First-principles data

r2SCAN+rVV10 gives AlN with 33.3% cation-site In doping in the layered-hexagonal (h-BN-type) phase, layers held planar (epitaxially strained to the (0001) plane of the wurtzite phase at -3% biaxial strain, single Al₃₂In₁₆N₄₈ SQS) a cell volume per cation of 24.65 Å^3, a c-to-a ratio of 1.831 and a mean of the two in-plane normal stresses (positive in tension) of -19.0 GPa.
RPA+rSE@PBEsol//r2SCAN+rVV10 predicts that NH₃ on H-terminated Si(110), all top-layer Si dangling bonds capped by H (non-dissociative adsorption, θ = 0.80 nm⁻²) (remark: not checked against measurements) has an E_ads (negative for stable adsorption) of -0.16 eV.
rev-vdW-DF2 predicts that atomic H adsorbed on Mo(110), with half a layer of O in threefold hollows (2×1) (at an adsorbate coverage of 0.89 per square nanometre) has a minimum H-Mo distance between adsorbate H and surface Mo of 1.88 Å.
HSE06 on r2SCAN geometries predicts that InP (F-43m) with Si on 3.7% of the P sites (7.3×10²⁰ cm⁻³) (periodic array of neutral dopants, at the undoped r2SCAN+rVV10 lattice, no spin-orbit coupling) (remark: not checked against measurements) has a shift caused by doping in the lowest of the levels split from the top of the valence band of -0.384 eV, a spectral weight carried by the lowest component of the split valence band maximum of 20 %, a dopant-induced energy shift of the second-lowest-lying state split from the valence-band edge of 0.239 eV and a spectral weight of the second-lowest sublevel of the split valence band edge of 79 %.
r2SCAN+rVV10 gives a single W adatom on one-layer MoTe₂ (remark: this method missed its lab check on metal adatoms; one such structure, met by chance) an adsorption energy vs. the gas-phase atom in the incorporated or restructured geometry of -4.987 eV.
r2SCAN+rVV10 predicts that a free-standing (111) slab of polar orthorhombic (Pca21) ZrO₂ with 3 cation layers (P ∥ c, 4 H₂O(ads) per face, 46 Å² cell) (remark: not checked against measurements) has an average cation Bader charge in cation layer 1 (counted from the positive polar surface) of 2.68 e, an average cation Bader charge in cation layer 2 (counted from the positive polar surface) of 2.68 e and an average cation Bader charge in cation layer 3 (counted from the positive polar surface) of 2.69 e.
RPBE-D3//r2SCAN+rVV10 gives CO on hydroxylated wurtzite ZnO (10-10) with 3.0 on-top OH, 3.0 bridging OH and 3.0 co-adsorbed H₂O molecules per nm² (coverage 0.75 per nm², reacted: CHO2 (with OH from the surface, on Zn)) (remark: not checked against measurements; other products may be lower) a reactive adsorption energy relative to the gas-phase molecule (negative = exothermic) of -0.21 eV.
ωB97M-V//ωB97X-D3(BJ) gives the gas-phase dissociative ionization e⁻ + Nb(NMe2) → Nb + NMe2⁺ + 2 e⁻ (remark: not checked against measurements; a ground state's spin is unsure; the ion is taken intact, though it has a lower isomer) a thermochemical threshold at 0 K of 12.17 eV.